{"compound": "amorphous Al2O3 with 7.2 F per nm²", "system": "Cl atom (bonded to H, and to Al of the surface; donating an H bond to F) of intact adsorbed HCl, coverage 0.90 per nm²", "method": "PBEsol ΔSCF on r2SCAN+rVV10 geometries", "remark": "its lab check passed, but had no case like this; one small patch, and a learned potential made the glass; the surface is metastable, as it has a lower form; a bond of the surface opens", "core-level Cl 2p3/2 binding energy (from the vacuum level of the adsorbate-free surface, calibrated to one measured line) [eV]": 207.01}
{"compound": "Mo(110), with half a layer of O in threefold hollows (2×1)", "system": "Cl atom (in Cl4Mo; bonded to Mo, and to Mo of the surface) of reacted MoCl5 (split into Cl4Mo (on Mo and O) and Cl (on Mo)), coverage 0.89 per nm²", "method": "PBEsol ΔSCF on r2SCAN+rVV10 geometries", "remark": "its lab check passed, but had no case like this; other products may be lower", "core-level Cl 2p3/2 binding energy (from the Fermi level, calibrated to one measured line) [eV]": 198.76}
{"compound": "non-crystalline HfO2 carrying 6.7 OH per nm² of surface", "system": "Cl atom (bonded to Hf of the surface; accepting an H bond from O) of reacted SOCl2 (split into ClO2S (with O from the slab, on Hf) and Cl (on Hf)), coverage 0.84 × 10¹⁴ cm⁻²", "method": "r2SCAN ΔSCF on r2SCAN+rVV10 geometries", "remark": "its lab check passed, but had no case like this; one small patch, and a learned potential made the glass; other products may be lower", "core-level Cl 2p3/2 binding energy (from the vacuum level of the adsorbate-free surface, calibrated to one measured line) [eV]": 201.96}
{"compound": "bare Cu(111)", "system": "Cl atom (bonded to Hf, and to Cu of the surface) of intact adsorbed HfCp2Cl2, coverage 1.14 per nm²", "method": "r2SCAN ΔSCF on r2SCAN+rVV10 geometries", "remark": "its lab check passed, but had no case like this", "core-level Cl 2p3/2 binding energy (from the Fermi level, calibrated to one measured line) [eV]": 198.91}
{"compound": "Ru(0001) with one hcp-bound O atom per four top-layer Ru atoms (2×2 periodicity)", "system": "Cl atom (bonded to Zr, and to 2 Ru of the surface) of intact adsorbed ZrCl4, coverage 0.99 × 10¹⁴ cm⁻²", "method": "RPBE ΔSCF on r2SCAN+rVV10 geometries", "remark": "its lab check passed, but had no case like this", "core-level Cl 2p3/2 binding energy (from the Fermi level, calibrated to one measured line) [eV]": 198.84}
{"compound": "dehydrated amorphous SiO2 with strained, exposed Si sites and 1.4 free OH/nm²", "system": "Cl atom (in Cl4MoO; bonded to Mo; accepting an H bond from O; one of 4 alike) of reacted MoOCl4 (inserted into a surface Si-O bond), coverage 0.69 × 10¹⁴ cm⁻²", "method": "HSE06 ΔSCF on r2SCAN+rVV10 geometries", "remark": "its lab check passed, but had no case like this; one small patch, and a learned potential made the glass; the surface is metastable, as it has a lower form; other products may be lower", "core-level Cl 2p3/2 binding energy (from the vacuum level of the adsorbate-free surface, calibrated to one measured line) [eV]": 204.68}
{"compound": "Ir(111) with one fcc-bound O atom per four top-layer Ir atoms (2×2 periodicity)", "system": "Cl atom (in ClGe; bonded to Ge) of reacted GeCl4 (split into ClGe (on Ir) and 3 × Cl (on Ir)), coverage 0.98 × 10¹⁴ cm⁻²", "method": "PBEsol ΔSCF on r2SCAN+rVV10 geometries", "remark": "its lab check passed, but had no case like this; other products may be lower", "core-level Cl 2p3/2 binding energy (from the Fermi level, calibrated to one measured line) [eV]": 198.34}
{"compound": "Cl-terminated Si(100)-(2×1) (one Cl per dimer atom)", "system": "surface Cl atom (bonded to Si of the adsorbate; 2.8 Å above the adsorbate-free surface's top heavy atom) beside reacted SiH2I2 (split into ClH2ISi (with Cl from the slab, with no bond to the surface) and I (on Si)), coverage 0.85 × 10¹⁴ cm⁻²", "method": "r2SCAN ΔSCF on r2SCAN+rVV10 geometries", "remark": "its lab check passed, but had no case like this; other products may be lower", "core-level Cl 2p3/2 binding energy (from the vacuum level of the adsorbate-free surface, calibrated to one measured line) [eV]": 205.34}